| compound | case | functional | ZPE contribution to the surface reaction barrier Ea, referenced to the adsorbed reactant [eV] | ZPE correction to the transition state energy, referenced to the separated reactants [eV] | zero-point correction to E_ads before reaction [eV] | zero-point vibrational energy (ZPVE) correction to the reaction energy of the product relative to the separated reactants [eV] |
|---|---|---|---|---|---|---|
| otherwise H-saturated 3C-SiC(001)-2×1 slab | reaction SiCl2(g) + CH3* → CH2(SiHCl2)* (insertion in a surface bond) at a surface Si atom, next to an H-covered Si atom, in-plane cell area 1.52 nm² | r2SCAN+rVV10 | -0.11 | -0.08 | 0.03 | 0.01 |